Zr2CN (P4/mmm) (on the lattice of Nb2CN) was studied in PET-OMAD-S (machine-learned potential) (remark: without LO-TO splitting), where its highest optical phonon frequency at Γ equals 669 1/cm.
rhombohedral GeSi6C7 (No. 160) (pressurized to 4.5 GPa) was studied in rev-vdW-DF2, where its ΔV/V0 equals -3.911 %.